Calculated properties

Q: What does r2SCAN meta-GGA give for GeSiP2H2 [Cm]?
A: The mean atomic volume is 17.5 Å^3/atom.